1. a free-standing (101) film of 8 cation layers cut from polar orthorhombic (Pca21) Hf0.5Zr0.5O2, polar axis c, Hf and Zr in alternate planes, at +3% biaxial strain, with 1 × (OH⁻ added on the positive face and H⁺ added on the negative face) per 39 Å² cell: r2SCAN+rVV10 (remark: the same calculation in HSE06 missed its lab check; sensitive to the arrangement of H; the k-mesh can miss a band edge) ionisation potential from the bulk valence band maximum at the positively polarised face 7.48 eV, depth of the bulk valence band maximum below the vacuum level of the negative polar face 5.82 eV
2. free-standing (111) slab of monoclinic (P21/c) HfO2 with 3 cation layers, per face and per 49 Å² cell: 4 O exchanged, each for 2 F: HSE06 on r2SCAN+rVV10 geometries (remark: this method missed its lab check; the k-mesh can miss a band edge) ionisation energy I from bulk Ev (mean of top and bottom faces) 10.61 eV
3. unsupported 5-cation-layer ZrO2 (211) slab cleaved from the antipolar Pbca phase, 4 adsorbed H2O per face per 91 Å² surface unit cell, indices based on a 10.1 × 5.3 × 5.1 Å unit cell: one-shot HSE06 on r2SCAN+rVV10 orbitals and geometries (remark: not checked against measurements; sensitive to the arrangement of H; the k-mesh can miss a band edge) ionization energy averaged over both surfaces 7.17 eV, electron affinity referenced to the mean vacuum level of the two surfaces 1.54 eV, theoretical VBM–CBM gap (counting any surface states) 5.6 eV